Calculations on BaF$_2$ in Fm$\bar{3}$m, #225 (fluorite-type structure, in tension along [111], other stresses relaxed) with DFT (r2SCAN) yield a Ba-F bond length (most elongated bond of this type) under a tensile strain of 12.5% of 2.989 Å, a Ba-F bond length (most elongated bond of this type) under a tensile strain of 15% of 3.073 Å, a Ba-F bond length (most elongated bond of this type) under a tensile strain of 17.5% of 3.164 Å and a Ba-F bond length (most elongated bond of this type) under a tensile strain of 20% of 3.257 Å.